Simulation summary

When a Ga atom (bonded to 6 O; to 5 O without the defect; 2.47 Å from the defect) at interstitial H (charge -1; as a hydroxyl; nearest metals Ga at 2.4 Å, Ga at 2.5 Å, Ga at 2.8 Å, Ga at 3.0 Å and Ga at 3.2 Å) in amorphous GaZnO_x (Ga/Zn = 5/1) is calculated with DFT (r2SCAN) (remark: not checked against measurements; a learned potential made the glass; metals trap two of the electrons; includes a lasting rearrangement of the glass; without the cell's charged background, about 0.2 eV higher per unit of positive charge; with the core hole its sign may differ), the initial-state Ga 1s binding-energy shift (relative to its element's mean in the defect-free film) is -0.23 eV and the initial-state Ga 1s binding-energy shift (relative to the same atom without the defect) is -0.09 eV.

When a Ga atom (bonded to 5 O; 3.51 Å from the defect) at an O vacancy with one H 3.3 Å away (charge -1; as H on metal; the missing O was bonded to 1 In and 2 Ga; the metals nearest to the vacant site are In at 1.5 Å, Ga at 1.7 Å, Ga at 2.7 Å, Ga at 3.5 Å and In at 3.7 Å) in amorphous InGaO_x (In/Ga = 1/1) is calculated with DFT (r2SCAN) (remark: not checked against measurements; a learned potential made the glass; metals trap two of the electrons, and in HSE06 such forms are almost never as stable as charge +1; without the cell's charged background, about 0.2 eV higher per unit of positive charge; with the core hole its sign may differ), the initial-state Ga 1s binding-energy shift (relative to its element's mean in the defect-free film) is -0.02 eV and the initial-state Ga 1s binding-energy shift (relative to the same atom without the defect) is -0.16 eV.